When Ca2NiN2 (C2/m) is calculated with MACE-MPA-0 (machine-learned potential) (remark: without LO-TO splitting), the highest zone-center phonon frequency is 509 cm-1.